DFT results

When magnesium telluride in R-3m, #166 is calculated with r2SCAN+rVV10, the density is 3.13 g/cm³, the energy above competing phases is 357 meV/atom and the cohesive energy is 2.83 eV/atom. In experiments on MgTe (phase not stated), the density is 3.86 g/cm³ and the cohesive energy is 2.86 eV per atom (four-coordinate structure).